Computed values

DFT (r2SCAN) gives an H atom in an interstitial position near the boundary between monoclinic HfO$_{2}$(001) and amorphous SiO$_{2}$ (distance to interface 2 = 0.2 Å, in a-SiO$_{2}$, CN(O) = 1 at q = +2, CN(Hf) = 1 and CN(Si) = 1 at q = -1) (remark: one site in one model; a metastable level in HSE06; includes a wider rearrangement of the stack; its rebonding leaves an atom further out short of a bond; the H stays a proton, with its electrons on the stack's own atoms; the same calculation in HSE06 missed its lab check) a defect level (+1/0) measured from the valence band edge of monoclinic HfO$_{2}$ of 3.84 eV and a defect level (0/-1) measured from the valence band edge of monoclinic HfO$_{2}$ of 2.77 eV.